compound, space group, functional, result
Pt₃Rh₁₂Fe, "P4/mmm, #123", r2SCAN meta-GGA, mean Fe Bader volume 9.9 Å^3; mean Rh Bader volume 13.9 Å^3; mean Pt Bader volume 15.7 Å^3
Zn₃PdLa₄, "P4/mmm, #123", r2SCAN meta-GGA, mean La Bader volume 24.8 Å^3; mean Pd Bader volume 28.2 Å^3; mean Zn Bader volume 26.9 Å^3
Sn₂Rh₄Sc, "R3̄m, #166", r2SCAN meta-GGA, mean Sc Bader volume 9.3 Å^3; mean Rh Bader volume 19.6 Å^3; mean Sn Bader volume 16.7 Å^3
FeMgBa₂O₆, "Fm3̄m, #225", r²SCAN+U, mean Ba Bader volume 20.4 Å^3; mean Mg Bader volume 4.7 Å^3; mean Fe Bader volume 6.2 Å^3; mean O Bader volume 12.5 Å^3
ZnBr₂·2H₂O, "Immm, #71", r²SCAN+rVV10, mean Zn Bader volume 12.0 Å^3; mean O Bader volume 18.0 Å^3; mean H Bader volume 2.4 Å^3; mean Br Bader volume 38.9 Å^3
CaPdAl3, P21/m, r2SCAN meta-GGA, mean Ca Bader volume 14.7 Å^3; mean Pd Bader volume 32.5 Å^3; mean Al Bader volume 16.4 Å^3
C₆H₃ClN₂O₅, "P2₁, #4", r²SCAN+rVV10, mean C Bader volume 9.2 Å^3; mean H Bader volume 3.8 Å^3; mean O Bader volume 15.8 Å^3; mean N Bader volume 7.2 Å^3; mean Cl Bader volume 29.3 Å^3
In₄CuPt₂, "R3̄m, #166", r2SCAN meta-GGA, mean Pt Bader volume 24.9 Å^3; mean Cu Bader volume 15.6 Å^3; mean In Bader volume 20.1 Å^3